Calculated properties

We ran PBEsol on r²SCAN geometries on one impact of a neutral 25 eV Cl atom on Si(100)-(2×1) with F-saturated dimers (1 F on each dimer Si) (incident along the normal, on a line that passes 1.31 Å from Si 2.5 Å below the top and 0.63 Å from Si 3.9 Å below the top, slab at 0 K, at the moment of the greatest force on the projectile) (remark: not checked against measurements; one trajectory, not a mean) and found that its potential energy U, with U = 0 for the slab at rest and the projectile infinitely far away is 9.85 eV.
When diffusion of the pair of substitutional S and a vacancy on Al sites along the Σ5 (310)[001] symmetric tilt grain boundary in CsCl-type IrAl is calculated with DFT-r2SCAN (remark: not checked against measurements; a path might leave an antisite behind), the migration barrier along [1-30] is 4.96 eV, the minimum migration barrier over directions, relative to the bulk value is -0.21 eV and the migration barrier in the easiest direction minus the bulk's, plus the segregation energy is -2.43 eV.
When Ge at the [001] Σ13 (510) symmetric tilt grain boundary in bcc Mo (most stable site, one solute atom per 0.76 nm²) is calculated with DFT-r2SCAN, the solute-to-nearest-Mo distance for the Ge solute is 2.54 angstrom, the Bader charge on the Ge solute atom is -0.65 e and the Voronoi polyhedral volume of the Ge solute atom is 15.7 Å³.
When the second transition state in the aqueous cleavage of the Si-N bond of SiF₃-NHSiH₃ (a silicon nitride cluster model) by F⁻ (2 further explicit waters, etchant at 1 mol/L, associative path; at this point: Si-O forms) is calculated with B3LYP-D4/C-PCM, the Si–N_LG distance (LG: leaving group) is 1.757 angstrom, the abs(ν_imag) is 88 cm⁻¹, the forming Si–O bond distance is 2.387 angstrom and the angle between the forming bond and the leaving-group bond is 84 °.
When O-site C with added H close to the a-HfO₂/a-In₂O₃ interface (2.3 Å into the amorphous In2O3 from interface 1) is calculated with DFT-r2SCAN (remark: one site in one model; one charge is only metastable; the glass itself may hold the carrier; the passivant doesn't stay bonded at the defect; a nearby site is lower; a lower state of another sort isn't counted; includes a wider rearrangement of the stack; an unsure charge correction; its depth differs with its charge; the same calculation in HSE06 missed its lab check), the E(+7/+5) − EV, with EV of amorphous In₂O₃ is 2.07 eV.
When the complex formed by Ca on the Ga site and Ca on the Ga site in wurtzite GaN (charge -1, spin 1/2, about Cs symmetry, nucleus: N with 4 Ga at 1.93 to 1.96 Å, 2.94 Å from the atom with the most spin, mean of 2 alike) is calculated with PBEsol on HSE06 geometries, the isotropic part of the nitrogen-14 hyperfine tensor is 2.01 MHz, the ¹⁴N anisotropic hyperfine constant b (A∥ = a + 2b) is 3.01 MHz, the CQ(¹⁴N) is 0.37 MHz and the spin density integrated over the atom's Voronoi cell is 0.056 electrons.
When GeH₂Cl₂ + AlH₃ → GeH₃Cl + AlH₂Cl (gas-phase ligand exchange) is calculated with ωB97X-D3(BJ), the r(Ge–H) for the bond formed in the first product is 1.53 angstrom, the Mayer bond index for the Ge-H bond formed in the first product is 0.95, the Ge Hirshfeld charge (first product) is 0.33 e, the newly formed Al–Cl bond distance in product 2 is 2.10 angstrom, the Mayer's bond order for the new aluminum-chlorine bond in the second-listed product is 1.18 and the Hirshfeld partial charge q(Al) in the second product is 0.52 e.
When the aqueous half-reaction [TiOF4]²⁻ + H2O + H⁺ + e⁻ ⇌ [TiF4(OH)(H2O)]²⁻ is calculated with LC-ωPBE-D3(BJ)/SMD//B3LYP-D4 with no outer waters (remark: the same calculation in ωB97M-V/SMD missed its lab check; the method's mean absolute error on like measurements is 0.44 V), the standard-state reduction potential referenced to SHE is -0.62 V.
When one adsorbed Mg atom on an Rh(111) substrate is calculated with DFT-PBEsol, the nearest Rh neighbor distance at the minimum-energy binding site is 2.58 angstrom, the adsorption height at the most stable site, measured from the clean surface's topmost atom is 2.04 angstrom, the Bader charge at the lowest-energy site is 1.24 e, the adatom local spin magnetic moment, magnitude, by Hirshfeld analysis at the energetically most favorable site is 0.00 μ_B and the energy in the hcp hollow less that in the fcc hollow is -0.029 eV.
When the complex formed by Al on the Zr site and Ga on the Zr site in monoclinic ZrO₂ in P2₁/c (in its lowest form at each charge) is calculated with DFT-r2SCAN (remark: not checked against measurements), the charge-state -2 relaxation volume, Fermi level pinned to the valence band edge is -2.1 Å³, the charge-state -2 relaxation volume, Fermi level pinned to the conduction band edge is -2.3 Å³, the strain derivative of the defect formation energy, dE_f/dε, for biaxial tension in the (001) plane, q = -2, EF at the VBM is 205 meV/% and the dE^f/dε under [100] uniaxial tension, charge state -2, EF = EV is -44 meV/%.
We ran DFT-r2SCAN on interstitial S in WN in Pm-3m (most stable site, S takes a site of N and pushes that atom out, S next to 4 W and 8 N, host N displaced off the lattice sites, S taken from S2 gas) (remark: not checked against measurements; the lowest interstitial has a host atom off its site, which may take a high barrier to reach; in the undisturbed crystal it would dissolve less, bind to vacancies more strongly and perhaps move faster) and found that its solution energy without ZPE correction is 2.21 eV and its solution energy E_sol including zero-point energy is 2.26 eV.
When the reaction Sc(Me-amd)3(g) + SiH3N(CH3)2(g) → ScSi(s) + CH3NCH2(g) + 3 C2H4(g) + 6 HCN(g) + 13/2 H2(g) (Me-amd: N,N'-dimethylacetamidinate) is calculated with RPBE//rev-vdW-DF2 (remark: this method missed its lab check, putting depositions too far uphill), the ΔE_elec of reaction is 13.12 eV, the free energy change of the reaction at 200 °C, 1 bar of each gas is 1.48 eV, the free energy change of the reaction at 300 °C, 1 bar of each gas is -0.55 eV and the free energy change of the reaction at 400 °C, 1 bar of each gas is -2.59 eV.
When monoclinic (P21/c) HfO2 with Mg on 6.25% of the cation sites and compensating vacancies on 3.12% of the O sites (clamped to the polar phase's (111) plane at -2% biaxial strain, in its own lowest orientation, one quasi-random Hf30Mg2O62 cell) is calculated with DFT-PBEsol (remark: not checked against measurements; the monoclinic phase is strongly distorted), the mean static dielectric constant at fixed strain is 20.6, the εzz(0) at fixed strain, z along the film normal, long axis ≈55° and twofold axis ≈55° from z, z within its acute angle is 20.3, the average high-frequency dielectric constant ε∞ is 4.83, the lowest eigenvalue of the clamped static dielectric tensor is 16.3, the intermediate principal value of the clamped static dielectric tensor is 20.4 and the largest principal static relative permittivity ε^S is 25.1.
When the reaction Si-CH3 + HBr → Si-Br + CH4 of one molecule with one Si-CH3 bond in a-SiC:H with 42 at.% H (modeled as Si₄₀C₄₄H₆₀) (at one 1.89 Å bond picked for a low product, with the attacked Si bonded to 4 C, and the leaving C to 3 H and 1 Si at angles of 104°, 109° and 122° to the bond) is calculated with r²SCAN+rVV10 (remark: this method missed its lab check on reaction energies; the glass is a bond-switching model), the E_products − E_reactants (free molecule and empty glass as reactants, byproduct removed to the gas phase) is -1.34 eV.
When Os on the Al site in 2H-AlN (charge 0, spin 1/2, about Cs symmetry, nucleus: Al with 4 N at 1.85 to 1.89 Å, 3.26 Å from the atom with the most spin, mean of 2 alike) is calculated with DFT-HSE06 (remark: the isotropic part lacks core polarization), the isotropic component of the aluminum-27 hyperfine interaction is 31.3 MHz and the ²⁷Al dipolar hyperfine coupling b (A∥ = a_iso + 2b) is 2.15 MHz.
We ran r²SCAN+rVV10 on a free-standing HfO₂ slab (parent phase: polar orthorhombic Pca21, orientation: (010), cation layers: 6) (polar axis c, bare) (remark: not checked against measurements; it may have no barrier to the lower form; only metastable) and found that its surface energy (mean of both faces) is 2.33 J/m², its energy with respect to the bulk monoclinic (P21/c) phase is 682.7 meV per cation, its E − E_min (E_min: lowest energy found for this film) is 65 meV per cation and its absolute vacuum-level difference between the two surfaces is 0.00 eV.
We ran DFT-r2SCAN on interstitial Os in Ta5N6 in P63/mcm (remark: not checked against measurements; the ideal crystal is unstable in this method) and found that its solution energy of Os relative to bulk Os is 5.55 eV.
When wurtzite-structure AlN containing 8.33 at.% lithium and 8.33 at.% phosphorus relative to total cations (stress-free, one quasi-random Al40Li4P4N48 cell, uniform polarization reversal through the layered hexagonal structure) is calculated with HSE06 on r²SCAN+rVV10 geometries (remark: not checked against measurements), the ΔEsw (switching barrier) is 157.7 meV per formula unit.
When the complex formed by Al on the Zr site and Si on the Hf site in ordered Hf₀.₅Zr₀.₅O₂ in Pc (polar orthorhombic phase, Hf and Zr in alternate (001) planes, charge -1, C1 symmetry, atom: the defect's Si, with 5 O as neighbours) is calculated with DFT-r2SCAN, the highest single-atom vibrational wavenumber with all other atoms frozen is 487 cm⁻¹, the single-atom vibrational frequency along the axis of intermediate stiffness with all other atoms frozen is 482 cm⁻¹, the ν̃_E (softest axis, all other atoms fixed) is 442 cm⁻¹ and the Einstein frequency along the stiffest axis (all other atoms fixed, 96-site supercell, single k-point) is 505 cm⁻¹.
We ran PBEsol ΔSCF on r²SCAN+rVV10 geometries on a surface Ti atom (bonded to H and 7 Si, and to B of the adsorbate; level with the adsorbate-free surface's top heavy atom) beside intact adsorbed BH3 on bare, unpassivated (001) surface of the C54 polymorph of TiSi₂ (coverage 0.64 per nm²) (remark: its lab check passed, but had no case like this; the thin slab distorts; the surface is metastable, as it has a lower form; a bond of the surface opens) and found that its ΔBE(Ti 2p3/2) vs. the substrate peak is 0.50 eV.
When the aqueous cleavage of the Si-O bond of SiF-O at a corner of the cube Si8O12, whose other corners bear H (a cluster model of SiO2) by OH⁻ (3 further explicit waters, etchant at 1 mol/L, associative path) is calculated with ωB97M-V/SMD//B3LYP-D4 (remark: this method missed its lab check), the Gibbs free energy barrier at 25 °C (largest rise from the reactants or any preceding minimum) is 54.2 kJ mol⁻¹, the base-10 logarithm of the per-bond Eyring rate in s⁻¹ at 25 °C and an etchant concentration of 1 mol L⁻¹ is 3.3 and the log10 of the bimolecular Eyring rate constant per bond (L mol⁻¹ s⁻¹, 25 °C, dilute limit) is 3.3.
We ran ωB97M-V//ωB97X-D3(BJ) (ωB97X-V for some structures) on the gas-phase abstraction Ni(dmap)2 + OH → Ni(CH3N(CH2)CH2CH(CH3)O)(dmap) + H2O (dmap: 1-dimethylamino-2-propoxide) (remark: this method missed its lab check on activation energies) and found that its enthalpy of activation at 298 K (doublet pathway, from separated reactants) is -34.0 kJ mol⁻¹.
We ran B3LYP-D4/C-PCM on the intermediate in the aqueous cleavage of the Si-O bond of Si(SiH3)3-OH (a cluster model of silicon) by OH⁻ (3 further explicit waters, etchant at 1 mol/L, associative path; at this point: adduct) and found that its Si–O_LG distance (LG: leaving group) is 1.700 angstrom.
When the band of the Si-O stretch of O bonded to Ga and Si (mixed with the Ga-O stretch of O bonded to Ga and Si; one mode per cell) at the reacting site after the step O-H* + SiH3(NiPr2) → O-SiH3* + HNiPr2 on a-InGaZnO₄ surface at a coverage of 6.9 OH/nm² (1.2 nm² cell) is calculated with DFT-PBEsol (remark: not checked against measurements; one small patch, and a learned potential made the glass; the product may have lower forms), the absolute IR intensity A per cell (E-field perpendicular to the surface) is 18 km/mol.
When a Si atom (bonded to 1 H at 1.49 Å, 1 O at 1.68 Å, 1 Si at 2.34 Å and 1 Ge at 2.42 Å; bonded to the added H; 0.3 Å into the Si0.75Ge0.25 from the Si0.75Ge0.25/SiO2 interface at the channel's upper face) at an O vacancy with added H and OH (charge 0; 0.2 Å into the amorphous SiO2 from the Si0.75Ge0.25/SiO2 interface at the channel's upper face) in a stack of HfO₂/SiO₂ on (001) Si₀.₇₅Ge₀.₂₅ coherently strained to silicon is calculated with HSE06 ΔSCF (remark: atoms' shifts narrowly missed their lab check; one small model of the interface; the alloy is an ordered stand-in; the frozen core made Si's shifts 12% too large in test molecules), the Si 2p chemical shift relative to the same atom in the absence of the defect is -0.72 eV.
We ran r²SCAN+rVV10 on polar orthorhombic (Pca21) ZrO2 with Be on 3.12% of the cation sites and compensating vacancies on 1.56% of the O sites ((001) film at +2% biaxial strain, one quasi-random Zr31BeO63 cell, lowest unconstrained path found for polarization reversal in 32 formula units) (remark: the saddle is unconfirmed) and found that its saddle-point volume per cation site is 35.02 Å³ and its theoretical energy gap (at the transition state) is 4.43 eV.
When the reaction H2O* + O* → 2 OH* on Al/Rh-terminated RhAl(110) precovered with 6.9 Al(CH3) per nm² (1.01 nm² cell) is calculated with harmonic transition-state theory on RPBE//rev-vdW-DF2 (remark: an adsorbed state may be short-lived; the surface itself rearranges; the layer rearranges into a higher form than its reference, and a lower one may exist), the log10 of the forward rate constant in s⁻¹ at 200 °C, per site at unit coverages is -1.7, the log10 of the forward rate constant in s⁻¹ at 300 °C, per site at unit coverages is 0.3 and the log10 of the forward rate constant in s⁻¹ at 400 °C, per site at unit coverages is 1.7.
We ran PBE0-D3(BJ) on r²SCAN+rVV10 geometries on the reaction Ge-S + H2S → Ge-SH + H-S of one molecule with one Ge-S bond in amorphous phase of GeS₂ (at one 2.22 Å bond picked as typical, with the attacked Ge bonded to 4 S, and the leaving S to 2 Ge at an angle of 106° to the bond) (remark: the same calculation in r2SCAN+rVV10 missed its lab check on reaction energies; a learned potential made the glass) and found that its reaction energy relative to the gas-phase molecule and the pristine glass (negative = exothermic) is 0.09 eV.
When the reaction Hf* + 4 F* + 4 C2H6(g) → Hf(C2H5)4(g) + 4 HF(g) at the added Hf atom (originally bonded to 6 F) on HfF4(100) with one added HfF4 unit (1.52 nm² cell) is calculated with r²SCAN+rVV10 (remark: this method missed its lab check on which materials etch), the ΔE_rxn per atom removed (overall reaction) is 12.27 eV.
We ran DFT-r2SCAN on a regular Si-N bond near the interface of Si3N4 on Si(001) (1.8 Å into the amorphous Si3N4 from interface 1, total charge 0, reaction: among the atoms of Si-N + H2, a step that breaks H-H and forms Si-H, Si-H and N-H) (remark: one path at one site in one model; not checked against measurements) and found that its relative energy of the initial state (zero: separated neutral site and H₂ gas molecule) is 0.19 eV and its EFS relative to neutral site + H₂(g) is 1.29 eV.
When antipolar orthorhombic (Pbca) Hf₀.₇₅Zr₀.₂₅O₂ doped with 6.25 cat.% Ca, charge-compensated by oxygen vacancies on 3.12% of the O sites (stress-free, one quasi-random Hf23Zr7Ca2O62 cell) is calculated with HSE06 on r²SCAN+rVV10 geometries (remark: not checked against measurements), the E_HOMO − E_HOMO(polar Pca2_1 phase), anion-aligned is -0.12 eV and the CBM position referenced to the CBM of the polar Pca21 phase, using anion alignment is 0.17 eV.
When the complex formed by C on the O site and F on the O site in α-Al₂O₃ in R-3c (charge 0, spin 1/2, about C1 symmetry, nucleus: O with 4 Al at 1.88 to 1.98 Å, 2.66 Å from the atom with the most spin) is calculated with DFT-HSE06, the p-projected spin magnetization within the atom's PAW sphere is 0.030 electrons.